First-principles data

crystal; space group; case; method; remark; result
baddeleyite-type HfO2; -; F hopping between interstitial positions, path: the lowest for long-range travel within one plane, charge -1; r²SCAN; not checked against measurements; "migration barrier at a hydrostatic volumetric strain of -1.5% 1.732 eV; migration barrier at a hydrostatic volumetric strain of +1.5% 1.287 eV; hopping barrier at ε = -1% under uniaxial stress σ ∥ [100] 1.619 eV; hopping barrier at ε = +1% under uniaxial stress σ ∥ [100] 1.396 eV"
W; Im-3m; diffusion of the In_W-V_W complex, path: the lowest for long-range travel; GGA-PBEsol; this method missed its lab check; "migration barrier at a hydrostatic volumetric strain of -1.5% 2.082 eV; migration barrier at a hydrostatic volumetric strain of +1.5% 2.039 eV; activation energy for migration in the most favorable orientation, (110) biaxial strain of -2% 1.974 eV; activation energy for migration in the most favorable orientation, (110) biaxial strain of +2% 1.979 eV; migration energy at -1% strain under uniaxial stress along [100], most favorable orientation 2.047 eV; migration energy at +1% strain under uniaxial stress along [100], most favorable orientation 2.041 eV"
zinc-blende SiC; -; Sn hopping between interstitial positions, path: the lowest for long-range travel, charge +4; r²SCAN; "a rival form or path lies close; not checked against measurements"; "migration barrier at a hydrostatic volumetric strain of -1.5% 4.913 eV; migration barrier at a hydrostatic volumetric strain of +1.5% 4.813 eV; activation energy for migration in the most favorable orientation, (001) biaxial strain of +2% 4.493 eV; migration energy at -1% strain under uniaxial stress along [110], most favorable orientation 4.787 eV; migration energy at +1% strain under uniaxial stress along [110], most favorable orientation 4.679 eV"
2H-AlN; -; C hopping between interstitial positions, path: the lowest for long-range travel within one plane, charge +2; r²SCAN; "a rival form or path lies close; not checked against measurements"; "migration barrier at a hydrostatic volumetric strain of -1.5% 1.320 eV; migration barrier at a hydrostatic volumetric strain of +1.5% 1.472 eV; migration barrier E_m (ε_biaxial = -2%, (001) plane) 1.113 eV; migration barrier E_m (ε_biaxial = +2%, (001) plane) 1.635 eV; migration energy at -1% strain under uniaxial stress along [100], most favorable orientation 1.269 eV; migration energy at +1% strain under uniaxial stress along [100], most favorable orientation 1.376 eV"
HfSiO4; I41/amd; Ga migration by the interstitial mechanism, path: the lowest for long-range travel along one line, charge +1; r²SCAN; not checked against measurements; "migration barrier at a hydrostatic volumetric strain of -1.5% 0.164 eV; migration barrier at a hydrostatic volumetric strain of +1.5% 0.099 eV; migration barrier E_m (ε_biaxial = -2%, (001) plane) 0.236 eV; migration barrier E_m (ε_biaxial = +2%, (001) plane) 0.043 eV"
C54 TiSi2; Fddd; Cr migration by the vacancy mechanism, path: the lowest for long-range travel along one line, on Ti's site, paired with a vacancy of Ti; GGA-PBEsol; "a rival form or path lies close; not checked against measurements"; "migration barrier at a hydrostatic volumetric strain of -1.5% 4.130 eV; migration barrier at a hydrostatic volumetric strain of +1.5% 3.892 eV; migration barrier E_m (ε_biaxial = -2%, (001) plane) 4.207 eV; migration barrier E_m (ε_biaxial = +2%, (001) plane) 3.730 eV; hopping barrier at ε = -1% under uniaxial stress σ ∥ [100] 4.058 eV; hopping barrier at ε = +1% under uniaxial stress σ ∥ [100] 3.957 eV"
rhombohedral LaAlO3; R-3c; Cl hopping between interstitial positions, path: the lowest for long-range travel, charge +1; r²SCAN; "rough, as the host's stress is far from linear; a rival form or path lies close; depends on the cell's size; not checked against measurements"; "migration barrier at a hydrostatic volumetric strain of -1.5% 1.707 eV; migration barrier at a hydrostatic volumetric strain of +1.5% 1.718 eV; migration barrier E_m (ε_biaxial = +2%, (001) plane) 1.954 eV; migration energy at -1% strain under uniaxial stress along [100], most favorable orientation 1.748 eV"
CuAu-type In0.5Ga0.5As; -; B hopping between interstitial positions, an ordered alloy, path: the lowest for long-range travel within one plane, charge +1; r²SCAN; not checked against measurements; "migration barrier at a hydrostatic volumetric strain of -1.5% 1.037 eV; migration barrier at a hydrostatic volumetric strain of +1.5% 1.031 eV; migration barrier E_m (ε_biaxial = -2%, (001) plane) 0.761 eV; migration barrier E_m (ε_biaxial = +2%, (001) plane) 1.291 eV; minimum hopping barrier among orientations at ε = -1%, uniaxial stress σ ∥ [100] (indices of the tetragonal cell) 0.948 eV; minimum hopping barrier among orientations at ε = +1%, uniaxial stress σ ∥ [100] (indices of the tetragonal cell) 1.078 eV"
ordered Hf0.5Zr0.5O2; Pc; Pt hopping between interstitial positions, an ordered alloy, path: the lowest for long-range travel along one line, charge +2; r²SCAN; "a rival form or path lies close; not checked against measurements"; "migration barrier at a hydrostatic volumetric strain of -1.5% 2.308 eV; migration barrier at a hydrostatic volumetric strain of +1.5% 2.127 eV; migration barrier E_m (ε_biaxial = -2%, (001) plane) 2.260 eV; migration barrier E_m (ε_biaxial = +2%, (001) plane) 2.249 eV; hopping barrier at ε = -1% under uniaxial stress σ ∥ [100] 2.164 eV; hopping barrier at ε = +1% under uniaxial stress σ ∥ [100] 2.260 eV"
fcc Al; -; diffusion of the Sn_Al-V_Al complex, path: the lowest for long-range travel; GGA-PBEsol; this method missed its lab check; "migration barrier at a hydrostatic volumetric strain of -1.5% 0.743 eV; migration barrier at a hydrostatic volumetric strain of +1.5% 0.685 eV; activation energy for migration in the most favorable orientation, (111) biaxial strain of -2% 0.758 eV; activation energy for migration in the most favorable orientation, (111) biaxial strain of +2% 0.683 eV; migration energy at -1% strain under uniaxial stress along [100], most favorable orientation 0.694 eV; migration energy at +1% strain under uniaxial stress along [100], most favorable orientation 0.677 eV"
sinoite (Si2N2O); -; B hopping between interstitial positions, path: the lowest for long-range travel within one plane, charge -1; r²SCAN; "a rival form or path lies close; not checked against measurements"; "migration barrier at a hydrostatic volumetric strain of -1.5% 3.356 eV; migration barrier at a hydrostatic volumetric strain of +1.5% 3.438 eV; migration barrier E_m (ε_biaxial = -2%, (001) plane) 3.129 eV; migration barrier E_m (ε_biaxial = +2%, (001) plane) 3.676 eV; hopping barrier at ε = -1% under uniaxial stress σ ∥ [100] 3.366 eV; hopping barrier at ε = +1% under uniaxial stress σ ∥ [100] 3.440 eV"
α-Al2O3; -; In hopping between interstitial positions, path: the lowest for long-range travel, charge +3; r²SCAN; "a rival form or path lies close; not checked against measurements"; "migration barrier at a hydrostatic volumetric strain of -1.5% 3.684 eV; migration barrier at a hydrostatic volumetric strain of +1.5% 3.369 eV; migration barrier E_m (ε_biaxial = -2%, (001) plane) 2.980 eV; migration barrier E_m (ε_biaxial = +2%, (001) plane) 3.952 eV; migration energy at -1% strain under uniaxial stress along [100], most favorable orientation 3.433 eV; migration energy at +1% strain under uniaxial stress along [100], most favorable orientation 3.613 eV"
BN; F-43m; C hopping between interstitial positions, path: the lowest for long-range travel, charge 0; r²SCAN; "a rival form or path lies close; a doubtful electronic state; not checked against measurements"; "migration barrier at a hydrostatic volumetric strain of -1.5% 1.826 eV; migration barrier at a hydrostatic volumetric strain of +1.5% 1.831 eV; activation energy for migration in the most favorable orientation, (001) biaxial strain of -2% 1.964 eV; activation energy for migration in the most favorable orientation, (001) biaxial strain of +2% 2.058 eV; migration energy at -1% strain under uniaxial stress along [110], most favorable orientation 1.829 eV; migration energy at +1% strain under uniaxial stress along [110], most favorable orientation 1.782 eV"
monoclinic ZrO2; P21/c; Ti migration by the interstitial mechanism, path: the lowest for long-range travel along one line, charge +4; r²SCAN; "a rival form or path lies close; not checked against measurements"; "migration barrier at a hydrostatic volumetric strain of -1.5% 2.284 eV; migration barrier E_m (ε_biaxial = -2%, (001) plane) 2.176 eV; hopping barrier at ε = -1% under uniaxial stress σ ∥ [100] 2.182 eV"
Mo; Im-3m; diffusion of the Cr_Mo-V_Mo complex, path: the lowest for long-range travel; GGA-PBEsol; "a rival form or path lies close; this method missed its lab check"; "migration barrier at a hydrostatic volumetric strain of -1.5% 1.233 eV; migration barrier at a hydrostatic volumetric strain of +1.5% 1.232 eV; activation energy for migration in the most favorable orientation, (110) biaxial strain of -2% 1.124 eV; activation energy for migration in the most favorable orientation, (110) biaxial strain of +2% 1.136 eV; migration energy at -1% strain under uniaxial stress along [100], most favorable orientation 1.232 eV; migration energy at +1% strain under uniaxial stress along [100], most favorable orientation 1.237 eV"
MgO; Fm-3m; diffusion of the In_Mg-V_Mg complex, path: the lowest for long-range travel, charge -1; r²SCAN; "a rival form or path lies close; not checked against measurements"; "migration barrier at a hydrostatic volumetric strain of -1.5% 2.369 eV; migration barrier at a hydrostatic volumetric strain of +1.5% 2.285 eV; activation energy for migration in the most favorable orientation, (001) biaxial strain of -2% 2.304 eV; activation energy for migration in the most favorable orientation, (001) biaxial strain of +2% 2.113 eV; migration energy at -1% strain under uniaxial stress along [110], most favorable orientation 2.283 eV; migration energy at +1% strain under uniaxial stress along [110], most favorable orientation 2.166 eV"
wurtzite GaN; P63mc; Ti hopping between interstitial positions, path: the lowest for long-range travel within one plane, charge +2; r²SCAN; "a change of spin could lower the barrier; the supercell may bias an open shell's anisotropy; a doubtful electronic state; not checked against measurements"; "migration barrier at a hydrostatic volumetric strain of -1.5% 2.094 eV; migration barrier at a hydrostatic volumetric strain of +1.5% 1.850 eV; migration barrier E_m (ε_biaxial = +2%, (001) plane) 1.808 eV; migration energy at -1% strain under uniaxial stress along [100], most favorable orientation 1.920 eV; migration energy at +1% strain under uniaxial stress along [100], most favorable orientation 1.880 eV"
bixbyite In2O3; -; B hopping between interstitial positions, path: the lowest for long-range travel, charge +3; r²SCAN; "a rival form or path lies close; not checked against measurements"; "migration barrier at a hydrostatic volumetric strain of -1.5% 1.744 eV; migration barrier at a hydrostatic volumetric strain of +1.5% 1.800 eV; activation energy for migration in the most favorable orientation, (001) biaxial strain of -2% 1.642 eV; activation energy for migration in the most favorable orientation, (001) biaxial strain of +2% 1.624 eV; migration energy at -1% strain under uniaxial stress along [110], most favorable orientation 1.697 eV; migration energy at +1% strain under uniaxial stress along [110], most favorable orientation 1.767 eV"
fcc Ir; Fm-3m; diffusion of the Sn_Ir-V_Ir complex, path: the lowest for long-range travel; GGA-PBEsol; this method missed its lab check; "migration barrier at a hydrostatic volumetric strain of -1.5% 3.157 eV; migration barrier at a hydrostatic volumetric strain of +1.5% 2.930 eV; activation energy for migration in the most favorable orientation, (111) biaxial strain of -2% 3.208 eV; activation energy for migration in the most favorable orientation, (111) biaxial strain of +2% 2.774 eV; migration energy at -1% strain under uniaxial stress along [100], most favorable orientation 3.010 eV; migration energy at +1% strain under uniaxial stress along [100], most favorable orientation 2.894 eV"
hcp Ru; P63/mmc; diffusion of the Ta_Ru-V_Ru complex, path: the lowest for long-range travel; GGA-PBEsol; "a rival form or path lies close; this method missed its lab check"; "migration barrier at a hydrostatic volumetric strain of -1.5% 2.576 eV; migration barrier at a hydrostatic volumetric strain of +1.5% 2.396 eV; migration barrier E_m (ε_biaxial = -2%, (001) plane) 2.603 eV; migration barrier E_m (ε_biaxial = +2%, (001) plane) 2.315 eV; migration energy at -1% strain under uniaxial stress along [100], most favorable orientation 2.451 eV; migration energy at +1% strain under uniaxial stress along [100], most favorable orientation 2.416 eV"
Si-I; -; Zr hopping between interstitial positions, path: the lowest for long-range travel, charge +1; r²SCAN; "a change of spin could lower the barrier; this method missed its lab check"; "migration barrier at a hydrostatic volumetric strain of -1.5% 2.557 eV; migration barrier at a hydrostatic volumetric strain of +1.5% 2.414 eV; activation energy for migration in the most favorable orientation, (001) biaxial strain of -2% 2.546 eV; activation energy for migration in the most favorable orientation, (001) biaxial strain of +2% 2.276 eV; migration energy at -1% strain under uniaxial stress along [110], most favorable orientation 2.438 eV; migration energy at +1% strain under uniaxial stress along [110], most favorable orientation 2.384 eV"
zinc-blende Si0.5Ge0.5; F-43m; Zn hopping between interstitial positions, an ordered alloy, path: the lowest for long-range travel, charge 0; r²SCAN; not checked against measurements; "migration barrier at a hydrostatic volumetric strain of -1.5% 1.048 eV; migration barrier at a hydrostatic volumetric strain of +1.5% 1.009 eV; activation energy for migration in the most favorable orientation, (001) biaxial strain of -2% 1.032 eV; activation energy for migration in the most favorable orientation, (001) biaxial strain of +2% 0.953 eV; migration energy at -1% strain under uniaxial stress along [110], most favorable orientation 0.989 eV; migration energy at +1% strain under uniaxial stress along [110], most favorable orientation 0.960 eV"
InGaZnO4; P2/m; Be migration by the interstitial mechanism, with its cations ordered, path: the lowest for long-range travel along one line, charge +2; r²SCAN; "a rival form or path lies close; not checked against measurements"; "migration barrier at a hydrostatic volumetric strain of -1.5% 1.230 eV; migration barrier at a hydrostatic volumetric strain of +1.5% 1.148 eV; migration barrier E_m (ε_biaxial = -2%, (001) plane) 1.453 eV; migration barrier E_m (ε_biaxial = +2%, (001) plane) 0.929 eV; hopping barrier at ε = -1% under uniaxial stress σ ∥ [100] 1.234 eV; hopping barrier at ε = +1% under uniaxial stress σ ∥ [100] 1.144 eV"
C; Fd-3m; Mn hopping between interstitial positions, path: the lowest for long-range travel, charge 0; r²SCAN; "a change of spin could lower the barrier; a doubtful electronic state; this method missed its lab check"; "migration barrier at a hydrostatic volumetric strain of -1.5% 1.756 eV; migration barrier at a hydrostatic volumetric strain of +1.5% 1.621 eV; activation energy for migration in the most favorable orientation, (001) biaxial strain of -2% 1.841 eV; activation energy for migration in the most favorable orientation, (001) biaxial strain of +2% 1.618 eV; migration energy at -1% strain under uniaxial stress along [110], most favorable orientation 1.828 eV; migration energy at +1% strain under uniaxial stress along [110], most favorable orientation 1.844 eV"
zinc-blende GaAs; F-43m; Zn hopping between interstitial positions, path: the lowest for long-range travel, charge +2; r²SCAN; this method missed its lab check; "migration barrier at a hydrostatic volumetric strain of -1.5% 0.441 eV; migration barrier at a hydrostatic volumetric strain of +1.5% 0.454 eV; activation energy for migration in the most favorable orientation, (001) biaxial strain of -2% 0.435 eV; activation energy for migration in the most favorable orientation, (001) biaxial strain of +2% 0.446 eV; migration energy at -1% strain under uniaxial stress along [110], most favorable orientation 0.437 eV; migration energy at +1% strain under uniaxial stress along [110], most favorable orientation 0.442 eV"
Au; Fm-3m; diffusion of the Pd_Au-V_Au complex, path: the lowest for long-range travel; GGA-PBEsol; "a rival form or path lies close; this method missed its lab check"; "migration barrier at a hydrostatic volumetric strain of -1.5% 1.145 eV; migration barrier at a hydrostatic volumetric strain of +1.5% 1.045 eV; activation energy for migration in the most favorable orientation, (111) biaxial strain of -2% 1.121 eV; activation energy for migration in the most favorable orientation, (111) biaxial strain of +2% 1.061 eV; migration energy at -1% strain under uniaxial stress along [100], most favorable orientation 1.070 eV; migration energy at +1% strain under uniaxial stress along [100], most favorable orientation 1.035 eV"
θ-TaN; P-6m2; C migration by the interstitial mechanism, path: the lowest for long-range travel; GGA-PBEsol; "a rival form or path lies close; a doubtful electronic state; not checked against measurements"; "migration barrier at a hydrostatic volumetric strain of -1.5% 2.664 eV; migration barrier at a hydrostatic volumetric strain of +1.5% 2.744 eV; migration barrier E_m (ε_biaxial = -2%, (001) plane) 3.038 eV; migration barrier E_m (ε_biaxial = +2%, (001) plane) 2.419 eV; migration energy at -1% strain under uniaxial stress along [100], most favorable orientation 2.721 eV; migration energy at +1% strain under uniaxial stress along [100], most favorable orientation 2.585 eV"
rutile SnO2; P42/mnm; Mn hopping between interstitial positions, path: the lowest for long-range travel along one line, charge +3; r²SCAN; "the supercell may bias an open shell's anisotropy; not checked against measurements"; "migration barrier at a hydrostatic volumetric strain of -1.5% 0.669 eV; migration barrier at a hydrostatic volumetric strain of +1.5% 0.603 eV; migration barrier E_m (ε_biaxial = -2%, (001) plane) 0.730 eV; migration barrier E_m (ε_biaxial = +2%, (001) plane) 0.535 eV; migration energy at -1% strain under uniaxial stress along [100], most favorable orientation 0.702 eV; migration energy at +1% strain under uniaxial stress along [100], most favorable orientation 0.682 eV"
alpha-Ge; -; Be hopping between interstitial positions, path: the lowest for long-range travel, charge +2; r²SCAN; this method missed its lab check; "migration barrier at a hydrostatic volumetric strain of -1.5% 0.113 eV; migration barrier at a hydrostatic volumetric strain of +1.5% 0.153 eV; activation energy for migration in the most favorable orientation, (001) biaxial strain of -2% 0.093 eV; activation energy for migration in the most favorable orientation, (001) biaxial strain of +2% 0.159 eV; migration energy at -1% strain under uniaxial stress along [110], most favorable orientation 0.135 eV; migration energy at +1% strain under uniaxial stress along [110], most favorable orientation 0.152 eV"
A-La2O3; -; Na hopping between interstitial positions, path: the lowest for long-range travel within one plane, charge +1; r²SCAN; not checked against measurements; "migration barrier at a hydrostatic volumetric strain of -1.5% 1.804 eV; migration barrier at a hydrostatic volumetric strain of +1.5% 1.449 eV; migration barrier E_m (ε_biaxial = +2%, (001) plane) 1.813 eV; migration energy at -1% strain under uniaxial stress along [100], most favorable orientation 1.584 eV; migration energy at +1% strain under uniaxial stress along [100], most favorable orientation 1.606 eV"
β-Si3N4; P63/m; K hopping between interstitial positions, path: the lowest for long-range travel along one line, charge +1; r²SCAN; not checked against measurements; "migration barrier at a hydrostatic volumetric strain of -1.5% 0.099 eV; migration barrier at a hydrostatic volumetric strain of +1.5% 0.093 eV; migration barrier E_m (ε_biaxial = -2%, (001) plane) 0.128 eV; migration barrier E_m (ε_biaxial = +2%, (001) plane) 0.072 eV; hopping barrier at ε = -1% under uniaxial stress σ ∥ [100] 0.101 eV; hopping barrier at ε = +1% under uniaxial stress σ ∥ [100] 0.093 eV"
Ag; Fm-3m; Cu migration by the vacancy mechanism, path: the lowest for long-range travel, on Ag's site, paired with a vacancy of Ag; GGA-PBEsol; "a rival form or path lies close; this method missed its lab check"; "migration barrier at a hydrostatic volumetric strain of -1.5% 0.747 eV; migration barrier at a hydrostatic volumetric strain of +1.5% 0.679 eV; activation energy for migration in the most favorable orientation, (111) biaxial strain of -2% 0.739 eV; activation energy for migration in the most favorable orientation, (111) biaxial strain of +2% 0.649 eV; migration energy at -1% strain under uniaxial stress along [100], most favorable orientation 0.695 eV; migration energy at +1% strain under uniaxial stress along [100], most favorable orientation 0.669 eV"